Calculated properties

Within r²SCAN, Au2(Se2O5)(SeO3)2 in C2/c is found to have a Pugh's ratio B/G of 2.42, a P-wave velocity V_P of 2.71 km s⁻¹, a transverse wave speed c_T of 1.40 km s⁻¹, an average sound velocity of 1.57 km s⁻¹, a Debye temperature θ_D of 188 K and a minimal lattice thermal conductivity (k_min) of 0.50 W/(m K). V2TaRbO8 in #62 was studied in HSE06, where its calculated bandgap equals 4.32 eV. Sr2HIO6 in P1 was studied in r²SCAN, where its electron m* at 9° relative to [011] equals 0.58 m0, its electron m* at 9° relative to [01−1] equals 0.64 m0 and its effective electron mass at 11° to the a* axis equals 0.74 m0. Within r²SCAN, AlAuTi in #194 is found to have a magnetic moment of 0.00 μB per atom. Within r²SCAN, Co9Sc2La in #166 is found to have a main component V_zz of the EFG tensor at La of 6.16 ×10²¹ V/m², an EFG asymmetry parameter η at the La site of 0.00, a La quadrupolar coupling constant C_Q (absolute value) of 30.7 MHz, a highest pure quadrupole resonance frequency of lanthanum of 6.58 MHz, a main component V_zz of the EFG tensor at Sc of 0.59 ×10²¹ V/m² and an EFG asymmetry parameter η at the Sc site of 0.00. La3BiTe2 in P-3m1 was studied in r2SCAN+rVV10, where its maximum ρλ over the transport axes equals 26.4 ×10⁻¹⁶ Ω m². VNi3Se4 in #215 was studied in r²SCAN, where its Pugh's ratio B/G equals 1.94, its P-wave velocity V_P equals 3.61 km s⁻¹, its transverse wave speed c_T equals 2.00 km s⁻¹, its average sound velocity equals 2.22 km s⁻¹, its Debye temperature θ_D equals 244 K and its minimal lattice thermal conductivity (k_min) equals 0.57 W/(m K). Within r²SCAN, GdKCs2F6 in #87 is found to have a minimum Gd–F interatomic distance of 2.22 Å, a minimum K–F interatomic distance of 2.58 Å and a minimum Cs–F interatomic distance of 3.09 Å. GdN in Fm-3m was studied in r²SCAN, where its Gd 5d PDOS at E_F (states/eV/Gd atom) equals 0.016, its Gd 4f PDOS at E_F (states/eV/Gd atom) equals 0.003 and its N 2p PDOS at E_F (states/eV/N atom) equals 0.038. Within r²SCAN, IrNiY2 in #11 is found to have a hyperbolic bandwidth of 0.00 eV and a mean ε2 over 800–2500 nm (interband only, no Drude term) of 30. Hg2K2Rb2O in #12 was studied in r²SCAN, where its cell volume per atom equals 35.6 Å³/atom. Pd6BaSi4 in #187 was studied in r²SCAN, where its spectral position of the reflectivity minimum equals 510 nm and its reflectance at the local minimum of the reflection spectrum equals 42 %.